Calculated properties

formula; symmetry; system; method; remark; result
LaCrOSe2; C2/m; -; hybrid DFT (HSE06); -; highest spin magnetic moment among all atomic sites 3.136 μB
Zn3Zr12Hf; No. 123; neutral V_Zr defect (site 2 of 5), 32 atoms per supercell; DFT-PBEsol; -; DOS within ~0.4 eV of EF 1.052 states/eV per atom
HfRh2Al5; I4/mmm; (100) surface, 6.1 Å film; DFT-PBEsol; -; DOS within ~0.2 eV of EF 0.664 states/eV per atom
Sc2YN3; No. 63; Si_N defect (next to 2 Sc and 3 Y), 1 in every 18 substituted; DFT-PBEsol; -; "net μ_spin per cell 1 μB; highest spin magnetic moment among all atomic sites 0.289 μB"
NpNa3O4; No. 69; -; hybrid DFT (HSE06); doubtful; calculated widest gap in the density of states around EF 2.961 eV
CoVS3; P21/m; -; r2SCAN+rVV10; -; calculated E_gap 0.00 eV
MgSnN2; I-42d; (110) surface, 3.4 Å film; DFT-PBEsol; -; surface energy γ 1.51 J/m^2
Sc8As2SeS5; Immm; -; PET-OMAD-S (machine-learned potential); -; bulk modulus B0 97 GPa
Co3Ti2Sc; No. 123; -; DFT (r2SCAN); -; ΔEf -0.42 eV/atom
Pt3Ti4; No. 148; -; DFT (r2SCAN); -; DOS within ~0.4 eV of EF 0.951 states/eV per atom
CaC6; No. 166; -; v2-sregTM; -; DOS within ~0.2 eV of EF 0.208 states/eV per atom
WY2O6; No. 136; -; DFT (r2SCAN); -; "length of lattice vector a 4.961 Å; unit-cell edge length c 9.924 Å"